Simulation summary

crystal & space group & system & method & remark & hole capture barrier E_b (classical, CCD, initial charge state q = -2) [eV] & Marcus-theory energy barrier to hole capture, initial charge -2 [eV] \\
\hline
monoclinic HfO2 & P21/c & Cu on Hf's site, net spin 2 μB at charge -1 and 1 μB at charge -2, in a metastable form at charge -2 & HSE06 hybrid DFT & the spin is unsure; the host also self-traps holes; such barriers missed their lab check, and real ones can be far lower & 0.21 & 0.15 \\